First-principles data

## AlSnGe2C3N in Pm
HSE results
mean distance from Sn to its 4 nearest neighbours: 2.113 Å
mean distance from Ge to its 4 nearest neighbours: 1.965 Å

## SnPbGe3Si3 in Pm, No. 6
r²SCAN results
mean distance from Sn to its 4 nearest neighbours: 2.594 Å
mean distance from Pb to its 4 nearest neighbours: 2.630 Å